| Compound | Space group | Functional | Result |
|---|---|---|---|
| Mn2Fe7Si3 | P-1 | r2SCAN meta-GGA | modulus of elasticity in shear 85 GPa; E-modulus 207 GPa |
| Hf₈In₂Al₂N₅ | R3̄m, no. 166 | r2SCAN meta-GGA | net magnetization 0.00 Bohr magnetons per atom |